formula  case  method  remark  result
a-InGaZnO4 at a low density of 5.24 g/cm³  O atom (neighbours Ga at 1.82 Å (which has 3 O), Ga at 1.87 Å (4 O), Zn at 1.93 Å (4 O); 2.93 Å from the defect) at an O vacancy (charge +1; the missing O was bonded to 2 In and 1 Ga; nearest metals In at 2.4 Å, In at 2.5 Å, Ga at 3.1 Å, Ga at 3.1 Å and In at 3.5 Å)  r²SCAN  not checked against measurements; a learned potential made the glass; this form is never the stable one in HSE06  ¹⁷O Fermi contact term -41.1 MHz; oxygen-17 principal hyperfine parameter A of smallest magnitude -29.8 MHz; principal ¹⁷O hyperfine coupling constant of intermediate magnitude -29.9 MHz; largest-magnitude principal value of the ¹⁷O hyperfine tensor -63.4 MHz
bare (0001) surface of α-Al2O3  surface Al atom (bonded to 3 O, and to Cl of the adsorbate; 0.4 Å above the adsorbate-free surface's top heavy atom) beside reacted BCl3 (split into BCl2 (on Al and O) and Cl (on Al)), coverage 0.73 per nm²  r²SCAN on r²SCAN+rVV10 geometries  other products may be lower  Al Bader charge (ground state) 2.46 e; Bader charge of Al with the core hole (hole charge included) 2.87 e